Calculated properties

formula & symmetry & system & functional & remark & substitution energy [eV] \\
\hline
BaMg$_2$S$_3$ & Immm & Se$_{S}$ (6-fold site), 1 out of 27 & HSE06 & - & 0.25 \\
Sc$_2$Pd$_2$Ge & C2/c & Au$_{Pd}$, 1 out of 12 & SevenNet-0 (machine-learned potential) & - & 0.38 \\
Ga$_3$PAsSb & Pm & Sn$_{Ga}$ (site 6 of 6), 1 out of 12 & r2SCAN & doubtful & 1.47 \\
Zr$_2$Ti$_3$VC$_6$ & P4/mmm & Ta$_{Ti}$ (site 2 of 2), 1 out of 12 & mBEEF & doubtful: it includes the strain energy of another functional's geometry & 0.11 \\